{"compound": "diffusive transport of oxygen along the Σ3[1-10](111) symmetric tilt GB in tantalum (bcc)", "method": "RPBE", "remark": "the same calculation in r2SCAN missed its lab check", "activation energy Q for diffusion parallel to [1-10], incl. any defect formation [eV]": 1.69, "activation energy Q for diffusion parallel to [11-2], incl. any defect formation [eV]": 1.69, "change in diffusion activation energy from bulk to boundary (direction of lowest activation energy) [eV]": 0.80, "activation energy in the easiest direction minus the bulk value, plus the segregation energy [eV]": 0.24}
{"compound": "N diffusion along the coincidence interface of Cu(111) with Ta-terminated trigonal Ta2N(0001)", "system": "matched at 13:9 surface cells, rotated by 13.9°, Ta2N strained by -1.2% and -1.2%", "method": "RPBE", "remark": "the same calculation in r2SCAN missed its lab check; an idealized interface; some host atoms leave their sites in the lowest form; may depend on the cell's width", "activation energy Q for diffusion parallel to [-101], incl. any defect formation [eV]": 1.06, "activation energy Q for diffusion parallel to [1-21], incl. any defect formation [eV]": 1.06, "change in diffusion activation energy from bulk to boundary (direction of lowest activation energy) [eV]": 0.20, "activation energy in the easiest direction minus the bulk value, plus the segregation energy [eV]": -2.32}
{"compound": "O transport along the Σ11 (332)/[1-10] symmetric tilt grain boundary in face-centred cubic Cu", "method": "RPBE", "remark": "the same calculation in r2SCAN missed its lab check", "activation energy Q for diffusion parallel to [1-10], incl. any defect formation [eV]": 0.20, "activation energy Q for diffusion parallel to [11-3], incl. any defect formation [eV]": 1.06, "change in diffusion activation energy from bulk to boundary (direction of lowest activation energy) [eV]": -0.27, "activation energy in the easiest direction minus the bulk value, plus the segregation energy [eV]": -1.10}
{"compound": "Mn impurity diffusion in bulk bcc-Mo", "method": "DFT (r2SCAN)", "remark": "this method missed its lab check", "E_a (diffusion, incl. any defect formation) [eV]": 4.36}
{"compound": "Zr diffusion along the (11-22)[1-100] symmetric tilt grain boundary in hcp Ru", "method": "RPBE", "remark": "the same calculation in r2SCAN missed its lab check", "activation energy Q for diffusion parallel to [1-100], incl. any defect formation [eV]": 3.90, "activation energy Q for diffusion parallel to [11-2-3], incl. any defect formation [eV]": 3.41, "change in diffusion activation energy from bulk to boundary (direction of lowest activation energy) [eV]": -1.02, "activation energy in the easiest direction minus the bulk value, plus the segregation energy [eV]": -1.57}
{"compound": "Al diffusion along the coincidence interface of Cu(111) with Al-terminated wurtzite AlN(0001)", "system": "13:9 lattice match, 13.9° rotation, strains of -2.2% and -2.2% in AlN", "method": "RPBE", "remark": "the same calculation in r2SCAN missed its lab check; an idealized interface", "activation energy Q for diffusion parallel to [-101], incl. any defect formation [eV]": 1.62, "activation energy Q for diffusion parallel to [1-21], incl. any defect formation [eV]": 1.62, "change in diffusion activation energy from bulk to boundary (direction of lowest activation energy) [eV]": -0.02, "activation energy in the easiest direction minus the bulk value, plus the segregation energy [eV]": -0.02}
{"compound": "Mn diffusion along the Σ5 (210)[001] symmetric tilt grain boundary in fcc Rh", "method": "RPBE", "remark": "the same calculation in r2SCAN missed its lab check", "activation energy Q for diffusion parallel to [001], incl. any defect formation [eV]": 1.63, "activation energy Q for diffusion parallel to [1-20], incl. any defect formation [eV]": 1.92, "change in diffusion activation energy from bulk to boundary (direction of lowest activation energy) [eV]": -1.70, "activation energy in the easiest direction minus the bulk value, plus the segregation energy [eV]": -1.79}
{"compound": "aluminum diffusion along the coincidence-site-lattice interface between rhodium (111) and nitrogen-terminated TiN(111)", "system": "16:13 lattice match, 13.9° rotation, strains of -0.4% and -0.4% in TiN", "method": "RPBE", "remark": "the same calculation in r2SCAN missed its lab check; an idealized interface", "activation energy Q for diffusion parallel to [-101], incl. any defect formation [eV]": 1.63, "activation energy Q for diffusion parallel to [1-21], incl. any defect formation [eV]": 1.63, "change in diffusion activation energy from bulk to boundary (direction of lowest activation energy) [eV]": -1.58, "activation energy in the easiest direction minus the bulk value, plus the segregation energy [eV]": -1.79}
{"compound": "O diffusion along the Si-terminated 3C-SiC(111)/Ir(111) coincidence interface", "system": "4:3 lattice match, 30° rotation, strains of 1.9% and 1.9% in SiC", "method": "DFT-PBEsol", "remark": "the same calculation in r2SCAN missed its lab check; an idealized interface", "activation energy Q for diffusion parallel to [-101], incl. any defect formation [eV]": 1.69, "activation energy Q for diffusion parallel to [1-21], incl. any defect formation [eV]": 1.69, "change in diffusion activation energy from bulk to boundary (direction of lowest activation energy) [eV]": -0.96, "activation energy in the easiest direction minus the bulk value, plus the segregation energy [eV]": -3.53}
{"compound": "S diffusion along the Σ3(111)[1-10] symmetric tilt GB in fcc Ir", "method": "RPBE", "remark": "the same calculation in r2SCAN missed its lab check", "activation energy Q for diffusion parallel to [1-10], incl. any defect formation [eV]": 2.54, "activation energy Q for diffusion parallel to [11-2], incl. any defect formation [eV]": 2.54}
{"compound": "C diffusion along the Σ7 (321)[-111] symmetric tilt grain boundary in fcc Au", "method": "DFT (r2SCAN)", "remark": "this method missed its lab check", "activation energy Q for diffusion parallel to [-111], incl. any defect formation [eV]": 0.67, "activation energy Q for diffusion parallel to [1-45], incl. any defect formation [eV]": 0.68, "change in diffusion activation energy from bulk to boundary (direction of lowest activation energy) [eV]": 0.14, "activation energy in the easiest direction minus the bulk value, plus the segregation energy [eV]": -0.62}
{"compound": "W diffusion along the coincidence interface of Ru(0001) with Ta-terminated WC-type TaN(0001)", "system": "16:13 lattice match, 13.9° rotation, strains of 2.2% and 2.2% in TaN", "method": "DFT (r2SCAN)", "remark": "this method missed its lab check; an idealized interface; metastable, as the host can rebuild around the defect", "activation energy Q for diffusion parallel to [2-1-10], incl. any defect formation [eV]": 4.20, "activation energy Q for diffusion parallel to [01-10], incl. any defect formation [eV]": 4.20, "change in diffusion activation energy from bulk to boundary (direction of lowest activation energy) [eV]": -1.07, "activation energy in the easiest direction minus the bulk value, plus the segregation energy [eV]": -1.20}
{"compound": "Nb diffusion along the coincidence interface between Mo (110) and the Ti-terminated (111) face of TiN", "system": "14:13 lattice match, 0.8° rotation, strains of 0.2% and -2.7% in TiN", "method": "DFT (r2SCAN)", "remark": "this method missed its lab check; an idealized interface", "activation energy Q for diffusion parallel to [-111], incl. any defect formation [eV]": 4.27, "activation energy Q for diffusion parallel to [1-12], incl. any defect formation [eV]": 4.27, "change in diffusion activation energy from bulk to boundary (direction of lowest activation energy) [eV]": -0.17, "activation energy in the easiest direction minus the bulk value, plus the segregation energy [eV]": -0.10}
{"compound": "molybdenum interfacial diffusion at the coincidence-lattice interface of Ir(111) against O-terminated SiO2 α-quartz (0001)", "system": "13:4 lattice match, 13.9° rotation, strains of -0.4% and -0.4% in SiO2", "method": "RPBE", "remark": "the same calculation in r2SCAN missed its lab check; an idealized interface; metastable, as the host can rebuild around the defect", "activation energy Q for diffusion parallel to [-101], incl. any defect formation [eV]": 2.66, "activation energy Q for diffusion parallel to [1-21], incl. any defect formation [eV]": 2.66, "change in diffusion activation energy from bulk to boundary (direction of lowest activation energy) [eV]": -1.71, "activation energy in the easiest direction minus the bulk value, plus the segregation energy [eV]": -2.86}
{"compound": "B diffusion along the coincidence interface between Ru (0001) and the Ti-terminated (111) face of TiN", "system": "16:13 lattice match, 13.9° rotation, strains of 0.3% and 0.3% in TiN", "method": "RPBE", "remark": "the same calculation in r2SCAN missed its lab check; an idealized interface", "activation energy Q for diffusion parallel to [2-1-10], incl. any defect formation [eV]": 1.89, "activation energy Q for diffusion parallel to [01-10], incl. any defect formation [eV]": 1.89, "change in diffusion activation energy from bulk to boundary (direction of lowest activation energy) [eV]": 0.22, "activation energy in the easiest direction minus the bulk value, plus the segregation energy [eV]": -0.79}